First-principles data

Within BLYP, Sr6SbP5 in P31m, No. 157 (remark: doubtful: the gap is so narrow that the bands may be inverted) is found to have an electron effective mass m* of 0.27 m0.
Within MGGAC, C3H9ClSi in P21/m is found to have an electron effective mass m* of 0.55 m0.
Sr3Ga2As4 in C2/c, No. 15 ((100)-plane biaxial strain: -1.6%) was studied in r²SCAN, where its electron effective mass m* equals 0.33 m0.
Within PBEsol+U, spinel zinc gallate in Fd-3m, No. 227 (uniaxial strain ε = +1.6% along [001]) is found to have an electron effective mass m* of 0.24 m0.
Bi2SO5 in P1 (at 7.5 GPa) was studied in mBJ, where its electron effective mass m* equals 0.75 m0.
Mg3Sn4GeO8 in Pm, No. 6 was studied in LDA, where its electron effective mass m* equals 0.51 m0.
Within GGA-PBEsol, W3MoO12 in Pmmm (-1.6% biaxial strain in the (010) plane) (remark: doubtful) is found to have an electron effective mass m* of 0.22 m0.
MgCd2Te3 in Cc, No. 9 was studied in GGA-PBEsol, where its electron effective mass m* equals 0.10 m0.
Within HSE06, C24H56BiI9N4 in P-1 (+3% uniaxial strain along [010]) is found to have an electron effective mass m* of 5.88 m0.
C24H22N2O4 in P-1, No. 2 (P = 1.5 GPa) was studied in PBEsol+D3, where its electron effective mass m* equals 1.23 m0.
Ba2SrP2O8 in R-3m, No. 166 was studied in r²SCAN, where its electron effective mass m* equals 0.90 m0.
Within r2SCAN+D3(BJ), C6H10N2O4 in Ibam (at 2 GPa) is found to have an electron effective mass m* of 3.54 m0.